Simulation summary

Mg2PbSe2SnTe2 (space group P3m1), -3% biaxial strain in (0001), no Poisson relaxation | HSE06 | calculated Eg 1.2 eV
AgEuFTe (space group P4/nmm), +1.5% [110] uniaxial strain | HSE06 | max. atomic spin moment ms 6.724 μ_B
Sc3GeN (space group Pm-3m) | HSE12 (remark: without LO-TO splitting) | top zone-centre optical mode 555 cm⁻¹
Hf2PtNi3Al2 (space group P3m1) | MACE-MPA-0 (machine-learned potential) (remark: without LO-TO splitting) | top zone-centre optical mode 344 cm⁻¹
O4PbSi (space group F-43m) | SevenNet-l3i5 (machine-learned potential) | lowest zone-center optical phonon frequency (negative if imaginary) -154.7 cm⁻¹
GeSi4 (space group I-4m2) | LDA | calculated smallest direct gap 0.458 eV
CoCrPt6 (space group P4mm), under biaxial strain of -1% in the (001) plane | HSE06 | magnetization M 0.0 μB/atom
IrNi2Sc4Zn (space group R-3m) | BEEF-vdW (remark: doubtful: it includes the strain energy of another functional's geometry) | formation energy from the elements -0.6 eV atom⁻¹
NbCu3Al2 (space group P63/mmc) | HSE06 | calculated Eg 0.0 eV
CuPd5 (space group P-6m2) | r2SCAN | elastic stiffness coefficient c33 279.9 GPa | elastic stiffness coefficient c44 30.25 GPa | ν (Hill average) 0.393 | polycrystalline longitudinal sound velocity 4.537 km s⁻¹ | transverse elastic wave velocity in the polycrystal 1.905 km s⁻¹ | Debye temperature from elastic constants 263.2 K
MnPt2Ta (space group I4/mmm) | PET-OMat-S (machine-learned potential) (remark: without LO-TO splitting) | top zone-centre optical mode 214 cm⁻¹
Cu2MnSe4Si (space group I-42m) | PBEsol+DMFT | calculated Eg 1.4 eV